Calculated properties

BaCO3 (Pnma) by PBEsol+D3 → computed band gap E_g 4.27 eV
Mg4SSe3 (R3m) by RPBE → volume 27.3 Å^3/atom
Ni2ZnGe (Fm-3m), at 6 GPa by RPBE → volume 12.4 Å^3/atom
wurtzite InN (P63mc), -4.5% biaxial strain in the (10-10) plane, other dimensions held by GFN1-xTB (tight binding) → strain energy 43.43 meV/atom, mean in-plane stress (negative in compression) -9.822 GPa
L12 Pt3Sn by DFT (PBEsol) → lattice parameter a 4.006 Å, density 18.18 g/cc, average nearest-neighbor distance 2.833 Å, distance from tin to the closest atom in its first coordination shell 2.833 Å, longest Sn bond length in the first coordination shell 2.833 Å [experimental value: a = 4.01 Å (L1_2, 298 K)]
HfSnO4 (Pmmn) by MACE-MPA-0 (machine-learned potential) → volume 11.5 Å^3/atom
Mg2CuGeO4 (Cm), uniaxial strain ∥ [001]: +0.75% by r2SCAN+rVV10 → density of states N(E) averaged over approximately E_F ± 0.2 eV 0.322 states/eV per atom
Mn2Ni4HgGe (R-3m) by SevenNet-l3i5 (machine-learned potential) → E_f -0.09 eV atom⁻¹